{"compound": "AgMnO2", "space_group": "Cmcm", "system": "+3% (001) biaxial strain", "method": "MACE-MPA-0 (machine-learned potential)", "E(ε) − E(0) [meV/atom]": 13.40, "mean in-plane stress (negative in compression) [GPa]": 5.042}
{"compound": "ScInN2", "space_group": "R-3m", "system": "-0.75% uniaxial strain along [0001]", "method": "GGA-PBEsol", "E(ε) − E(0) [meV/atom]": 0.674, "tension-positive uniaxial stress [GPa]": -2.377}
{"compound": "In6PAs5", "space_group": "P3m1", "system": "+2.4% (0001) biaxial strain", "method": "r2SCAN meta-GGA", "E(ε) − E(0) [meV/atom]": 11.69, "mean in-plane stress (negative in compression) [GPa]": 2.668}
{"compound": "TiSiC2", "space_group": "R3m", "system": "-1.5% (0001) biaxial strain", "method": "GGA-PBEsol", "E(ε) − E(0) [meV/atom]": 6.942, "mean in-plane stress (negative in compression) [GPa]": -6.471}
{"compound": "zinc-blende CdSe", "space_group": "F-43m", "system": "-1.5% biaxial strain in the (111) plane", "method": "Stillinger-Weber (force field)", "E(ε) − E(0) [meV/atom]": 4.526, "mean in-plane stress (negative in compression) [GPa]": -1.781}
{"compound": "Li3V3S5Se", "space_group": "Cm", "system": "+1.5% (001) biaxial strain", "method": "PET-OMAD-S (machine-learned potential)", "E(ε) − E(0) [meV/atom]": 3.060, "mean in-plane stress (negative in compression) [GPa]": 2.193}
{"compound": "InGa2N3", "space_group": "P6_3mc", "system": "+1% axial strain in the [11-20] direction", "method": "GFN1-xTB (tight binding)", "E(ε) − E(0) [meV/atom]": 0.510, "tension-positive uniaxial stress [GPa]": 1.144}
{"compound": "ordered W0.75Mo0.25S2", "space_group": "Imm2", "system": "-4.5% axial strain in the [100] direction", "method": "PBE+D3(BJ)", "E(ε) − E(0) [meV/atom]": 29.94, "tension-positive uniaxial stress [GPa]": -12.79}
{"compound": "24R-silicon carbide", "system": "-1% (0001) biaxial strain", "method": "Vashishta (force field)", "E(ε) − E(0) [meV/atom]": 3.008, "mean in-plane stress (negative in compression) [GPa]": -4.762}
{"compound": "InGaAlP3", "space_group": "Imm2", "system": "+2% (001) biaxial strain", "method": "PBE+D3(BJ)", "E(ε) − E(0) [meV/atom]": 6.009, "mean in-plane stress (negative in compression) [GPa]": 2.163}
{"compound": "Cd6S5Te", "space_group": "P3m1", "system": "-0.75% (0001) biaxial strain", "method": "Stillinger-Weber (force field)", "E(ε) − E(0) [meV/atom]": 1.174, "mean in-plane stress (negative in compression) [GPa]": -0.983}
{"compound": "ordered Ge0.5625Si0.4375", "space_group": "Pm", "system": "-2.4% (100) biaxial strain", "method": "CHGNet 0.3.0 (machine-learned potential)", "E(ε) − E(0) [meV/atom]": 4.728, "mean in-plane stress (negative in compression) [GPa]": -1.434}
{"compound": "alpha-PbO2-type SnO2", "space_group": "Pbcn", "system": "-1% biaxial strain in the (010) plane", "method": "rigid-ion Morse (force field)", "E(ε) − E(0) [meV/atom]": 2.815, "mean in-plane stress (negative in compression) [GPa]": -3.837}
{"compound": "In4NPAs2", "space_group": "Pm", "system": "+1.2% uniaxial strain along [010]", "method": "GFN1-xTB (tight binding)", "E(ε) − E(0) [meV/atom]": 0.668, "tension-positive uniaxial stress [GPa]": 0.728}
{"compound": "B2 AuZn", "space_group": "Pm-3m", "system": "-2.4% (001) biaxial strain", "method": "GGA-PBEsol", "remark": "doubtful", "E(ε) − E(0) [meV/atom]": 3.645}
{"compound": "HfNbTi2Si4", "space_group": "Pmmm", "system": "+1.5% biaxial strain in the (100) plane", "method": "MACE-MPA-0 (machine-learned potential)", "E(ε) − E(0) [meV/atom]": 3.846, "mean in-plane stress (negative in compression) [GPa]": 2.535}
{"compound": "Ag5As", "space_group": "R32", "system": "+1.6% biaxial strain in the (0001) plane, other dimensions held", "method": "PET-OMAD-S (machine-learned potential)", "E(ε) − E(0) [meV/atom]": 6.907, "mean in-plane stress (negative in compression) [GPa]": 4.334}
{"compound": "ordered Hf0.5Ti0.5Se2", "space_group": "Cmmm", "system": "+4.5% axial strain in the [100] direction", "method": "PET-MAD-S 1.6 (machine-learned potential)", "E(ε) − E(0) [meV/atom]": 20.49, "tension-positive uniaxial stress [GPa]": 5.775}
{"compound": "SnGe3S2Se2", "space_group": "Pm", "system": "+1.6% biaxial strain in the (001) plane", "method": "rev-vdW-DF2", "E(ε) − E(0) [meV/atom]": 2.974, "mean in-plane stress (negative in compression) [GPa]": 1.285}
{"compound": "ordered Ba0.5Sr0.5HfO3", "space_group": "Amm2", "system": "-1% (001) biaxial strain", "method": "SevenNet-0 (machine-learned potential)", "E(ε) − E(0) [meV/atom]": 2.972, "mean in-plane stress (negative in compression) [GPa]": -3.332}
{"compound": "Ca3AsSb", "space_group": "Pmm2", "system": "+2% (001) biaxial strain", "method": "LAK", "E(ε) − E(0) [meV/atom]": 6.248, "mean in-plane stress (negative in compression) [GPa]": 1.282}
{"compound": "BaFe2P2I2", "space_group": "Immm", "system": "+1% axial strain in the [100] direction", "method": "MACE-MPA-0 (machine-learned potential)", "remark": "doubtful: it relaxed to a cell whose proportions differ from the given one's by over 8%", "E(ε) − E(0) [meV/atom]": 0.438, "tension-positive uniaxial stress [GPa]": 0.447}
{"compound": "ordered SnS1.5Se0.5", "space_group": "P3m1", "system": "sheared by +1.5% between the [11-20] and [1-100] axes", "method": "MACE-MPA-0+D3(BJ) (machine-learned potential)", "E(ε) − E(0) [meV/atom]": 0.674, "shearing stress [GPa]": 0.616}
{"compound": "MgAl3", "space_group": "Cmmm", "system": "-1.5% (001) biaxial strain", "method": "GGA-PBE", "remark": "doubtful", "E(ε) − E(0) [meV/atom]": 3.254}
{"compound": "HfPtS4", "space_group": "P2/m", "system": "-3% uniaxial strain along [001]", "method": "MACE-MPA-0+D3(BJ) (machine-learned potential)", "E(ε) − E(0) [meV/atom]": 5.124, "tension-positive uniaxial stress [GPa]": -2.742}
{"compound": "ordered Si0.5Ge0.5", "space_group": "Cm", "system": "uniaxial ε_[100] = +3%, ε_⊥ = 0", "method": "PET-OMat-S (machine-learned potential)", "E(ε) − E(0) [meV/atom]": 9.576, "tension-positive uniaxial stress [GPa]": 4.196}
{"compound": "AlB4N4P", "space_group": "R3m", "system": "+0.75% biaxial strain in the (0001) plane", "method": "MACE-MPA-0 (machine-learned potential)", "E(ε) − E(0) [meV/atom]": 1.327, "mean in-plane stress (negative in compression) [GPa]": 3.574}
{"compound": "ordered W0.5Mo0.5STe", "space_group": "P-6m2", "system": "-1.5% axial strain in the [1-100] direction", "method": "rVV10", "E(ε) − E(0) [meV/atom]": 2.582, "tension-positive uniaxial stress [GPa]": -2.394}
{"compound": "Sc5In2N7", "space_group": "I4/mmm", "system": "-2% (110) biaxial strain", "method": "GGA-PBE", "E(ε) − E(0) [meV/atom]": 12.01, "mean in-plane stress (negative in compression) [GPa]": -8.228}
{"compound": "Ga3PSb2", "space_group": "Imm2", "system": "-3.6% (010) biaxial strain", "method": "r2SCAN+rVV10", "E(ε) − E(0) [meV/atom]": 30.77, "mean in-plane stress (negative in compression) [GPa]": -5.430}
{"compound": "In2GaP3", "space_group": "Imm2", "system": "sheared by +3.38% between the [010] and [100] axes", "method": "GGA-PBEsol", "E(ε) − E(0) [meV/atom]": 2.069, "shearing stress [GPa]": 0.834}
{"compound": "H3TeCCl3", "space_group": "P2_1/c", "system": "-1% axial strain in the [010] direction", "method": "r2SCAN+D3(BJ)", "E(ε) − E(0) [meV/atom]": 0.066, "tension-positive uniaxial stress [GPa]": -0.047}